- low-density amorphous InGaZnO$_{4}$ (5.53 g/cm³), O atom (neighbours Ga at 1.87 Å (which has 4 O), Zn at 1.95 Å (3 O), Zn at 2.05 Å (4 O), In at 2.38 Å (6 O); 3.64 Å from the defect) at an O vacancy holding one H (charge -1; as H on metal; the missing O was bonded to 1 Ga and 2 Zn; nearest metals Ga at 1.8 Å, Zn at 2.1 Å, Zn at 2.6 Å, In at 2.9 Å and Ga at 3.1 Å): r2SCAN (remark: such values missed their lab check; a learned potential made the glass; the structure isn't a minimum in HSE06; it may ionize in a larger cell; metals trap two of the electrons, and in HSE06 such forms are almost never as stable as charge +1; includes a lasting rearrangement of the glass; the sign means little, as η is near 1) quadrupole coupling C_Q of ¹⁷O -1.73 MHz, field-gradient asymmetry η 0.92